formula; symmetry; method; E_f [eV/atom]
monoclinic Ni3Sn3Sb; Cm; vdW-DF2; 0.06